DFT results

r2SCAN+D3(BJ) predicts that WMoP2I2 (space group Pmc21) (+2% uniaxial strain along [001], other dimensions held) has a density of states within about 0.4 eV of the Fermi level of 0.550 states/eV per atom, an energy relative to the unstrained cell of 3.850 meV/atom and a uniaxial stress, positive in tension of 2.896 GPa.
PBEsol predicts that ScLuO3 (space group P3m1) (+1.6% biaxial strain in the (0001) plane) (remark: without LO-TO splitting) has a top optical phonon of 548 cm⁻¹.
WC predicts that CsLiClBr (space group R3m) (remark: without LO-TO splitting) has a top optical phonon of 269 cm⁻¹.
PBE+D3(BJ) gives antiperovskite La3AlC (biaxial ε∥ = -3%, (001) plane) (remark: doubtful: the k-mesh, or the interpolation on it, may be too coarse) a density of states within about 0.2 eV of the Fermi level of 0.677 states/eV per atom.
LAK predicts that monoclinic HfSnGeSi3N8 (space group Pm) (6 GPa) has a mean electron mass of 0.46 electron masses.
CHGNet 0.3.0 (machine-learned potential) predicts that α-NiS (space group P63/mmc) (applied [11-20]–[1-100] shear of +3.6%) has an energy relative to the unstrained cell of -1.284 meV/atom and a shear stress of -0.353 GPa.
r2SCAN+rVV10 gives trigonal Ag2PbBiI (space group P3m1) a volume of 31 Å³ per atom.
LDA predicts that Pt2GeSi (space group Pmc21) (+1.5% uniaxial strain along [010]) has a longest distance from Si to its first shell of neighbours of 2.930 Å and a mean transverse strain of -0.504 %.
PBE gives orthorhombic K2CuAs (space group Cmcm) a hole mass (harmonic mean over directions) of 1.675 m_e.
PBE+D3(BJ) predicts that trigonal ordered WSe1.75Te0.25 (space group P3m1) has a volume of 20 Å³ per atom.
GFN1-xTB (tight binding) gives rhombohedral B7N4P3 (space group R3m) (biaxial ε∥ = -0.75%, (0001) plane) a volume of 8 Å³ per atom.
r2SCAN gives cubic In2O (space group Pn-3m) (remark: without LO-TO splitting) a top optical phonon of 324 cm⁻¹.
PBEsol predicts that orthorhombic Na3BiO4 (space group Cmmm) (biaxial ε∥ = -1.6%, (001) plane) (remark: without LO-TO splitting) has a top optical phonon of 563 cm⁻¹.
PBE gives orthorhombic Mg5ZnO6 (space group Cmmm) a mean electron mass of 0.32 electron masses.
LDA predicts that orthorhombic Pb2TiSnO6 (space group Pmm2) (remark: without LO-TO splitting) has a top optical phonon of 719 cm⁻¹.
PBEsol gives tetragonal Li2FeNiO4 (space group I-4m2) (ε_biax = +1.6% in the (110) plane, all other strains zero) a mean distance to the nearest neighbour of 1.924 Å, a shortest distance from Li to its first shell of neighbours of 2.025 Å and a longest distance from Li to its first shell of neighbours of 2.255 Å.